First-principles data

At the DD-PBE0 level, oxygen vacancy in amorphous In–Ga–Zn–O (In:Ga:Zn = 10:1:1) (model 2 (177 atoms/cell), Fermi level at EC, reservoir ½O2) (remark: a learned potential made the glass; not checked against measurements) shows a formation energy of the most favorable site in the +2 charge state of 1.75 eV and a formation energy of the most favorable site in the 0 charge state of 2.47 eV.

At the HSE06 (relaxed in HSE06) level, H at an interstitial site in low-density amorphous InGaZnO4, ρ = 5.24 g cm⁻³ (model 1 (168 atoms/cell), Fermi level at EC, reservoir ½H2) (remark: a learned potential made the glass; not checked against measurements) shows a formation energy of the most favorable site in the +1 charge state of -0.69 eV, a minimum formation energy across sites in the -1 charge state, excluding non-hydride configurations at -1 of -0.06 eV and an energy of formation at the most favourable site as a hydroxyl group with two neighbouring trapped electrons (charge -1) of -0.98 eV.

At the HSE06 (relaxed in HSE06) level, hydrogen interstitial in a-Ga2O3 (model 5 (180 atoms/cell), Fermi level at EC, reservoir ½H2) (remark: a learned potential made the glass; not checked against measurements; includes a lasting rearrangement of the glass) shows an energy of formation at the most favourable site as a hydroxyl group with two neighbouring trapped electrons (charge -1) of -0.63 eV.

At the HSE06 (relaxed in HSE06) level, interstitial H in amorphous Ga-Zn-O with an Ga/Zn atomic ratio of 5/1 (model 7 (174 atoms/cell), Fermi level at EC, reservoir ½H2) (remark: a learned potential made the glass; not checked against measurements) shows a formation energy of the most favorable site in the +1 charge state of -0.02 eV and a minimum formation energy across sites in the -1 charge state, excluding non-hydride configurations at -1 of 0.51 eV.

According to HSE06 (relaxed in HSE06), interstitial H in amorphous In-Ga-O with an In/Ga atomic ratio of 1/1 (averaged over samples, Fermi level at EC, chemical potential from ½H2) (remark: a learned potential made the glass; not checked against measurements) has a formation energy of the most favorable site in the +1 charge state of -1.11 eV and a minimum formation energy across sites in the -1 charge state, excluding non-hydride configurations at -1 of 0.86 eV.

At the hybrid DFT (HSE06) level, interstitial H in amorphous In-Zn-O with an In/Zn atomic ratio of 1/5 (model 2 (150 atoms/cell), Fermi level at EC, reservoir ½H2) (remark: a learned potential made the glass; not checked against measurements) shows a formation energy of the most favorable site in the +1 charge state of -1.29 eV, a minimum formation energy across sites in the -1 charge state, excluding non-hydride configurations at -1 of 1.18 eV and an energy of formation at the most favourable site as a hydroxyl group with two neighbouring trapped electrons (charge -1) of 1.12 eV.

At the DD-PBE0 level, interstitial H in amorphous In-Ga-O with an In/Ga atomic ratio of 3/1 (model 8 (180 atoms/cell), Fermi level at EC, reservoir ½H2) (remark: a learned potential made the glass; not checked against measurements) shows a formation energy of the most favorable site in the +1 charge state of -1.26 eV and a minimum formation energy across sites in the -1 charge state, excluding non-hydride configurations at -1 of 0.97 eV.

At the DFT (r2SCAN) level, V_O in a-In-Ga-O (In:Ga = 1:5) (model 8 (180 atoms/cell), Fermi level at EC, reservoir ½O2) (remark: a learned potential made the glass; not checked against measurements) shows a formation energy of the most favorable site in the +2 charge state of 2.39 eV and a formation energy of the most favorable site in the 0 charge state of 2.89 eV.

According to DFT (r2SCAN), H at an interstitial site in amorphous In-Ga-Zn oxide (In:Ga:Zn = 2:1:2 at. ratio) (model 4 (161 atoms/cell), Fermi level at EC, reservoir ½H2) (remark: a learned potential made the glass; not checked against measurements; corrected for the glass's own relaxation) has a formation energy of the most favorable site in the +1 charge state of -1.61 eV.

At the DFT (r2SCAN) level, interstitial H in amorphous In-Ga-O with an In/Ga atomic ratio of 1/2 (model 6 (180 atoms/cell), Fermi level at EC, reservoir ½H2) (remark: a learned potential made the glass; not checked against measurements) shows a formation energy of the most favorable site in the +1 charge state of -0.90 eV, a minimum formation energy across sites in the -1 charge state, excluding non-hydride configurations at -1 of 0.65 eV and an energy of formation at the most favourable site as a hydroxyl group with two neighbouring trapped electrons (charge -1) of 0.23 eV.

At the HSE06 (relaxed in HSE06) level, interstitial H in amorphous Ga-Zn-O with an Ga/Zn atomic ratio of 1/2 (model 2 (156 atoms/cell), Fermi level at EC, reservoir ½H2) (remark: a learned potential made the glass; not checked against measurements) shows a formation energy of the most favorable site in the +1 charge state of -1.04 eV and a minimum formation energy across sites in the -1 charge state, excluding non-hydride configurations at -1 of 0.50 eV.

At the HSE06 (relaxed in HSE06) level, an O vacancy in amorphous In-Zn oxide (In:Zn = 1:2) (156-atom sample no. 7, Fermi level at the conduction band minimum, against ½O2) (remark: a learned potential made the glass; not checked against measurements; corrected for the glass's own relaxation) shows a formation energy of the most favorable site in the +2 charge state of 1.42 eV and a formation energy of the most favorable site in the 0 charge state of 2.69 eV.

According to DD-PBE0, H at an interstitial site in amorphous In-Ga-Zn oxide (In:Ga:Zn = 5:1:6 at. ratio) (averaged over samples, Fermi level at EC, chemical potential from ½H2) (remark: a learned potential made the glass; not checked against measurements) has a formation energy of the most favorable site in the +1 charge state of -0.87 eV and a minimum formation energy across sites in the -1 charge state, excluding non-hydride configurations at -1 of 0.47 eV.

At the HISS level, V_O in a-In-Zn-O (In:Zn = 1:1) (model 5 (162 atoms/cell), Fermi level at EC, reservoir ½O2) (remark: a learned potential made the glass; not checked against measurements) shows a formation energy of the most favorable site in the 0 charge state of 2.87 eV.

According to DD-PBE0, an O vacancy in amorphous In-Zn oxide (In:Zn = 1:3) (153-atom sample no. 2, Fermi level at the conduction band minimum, against ½O2) (remark: a learned potential made the glass; not checked against measurements) has a formation energy of the most favorable site in the +2 charge state of 2.24 eV and a formation energy of the most favorable site in the 0 charge state of 2.69 eV.

According to DD-PBE0, hydrogen interstitial in a-In2O3 (model 5 (180 atoms/cell), Fermi level at EC, reservoir ½H2) (remark: a learned potential made the glass; not checked against measurements) has a formation energy of the most favorable site in the +1 charge state of -1.42 eV, a minimum formation energy across sites in the -1 charge state, excluding non-hydride configurations at -1 of 0.80 eV and an energy of formation at the most favourable site as a hydroxyl group with two neighbouring trapped electrons (charge -1) of 0.03 eV.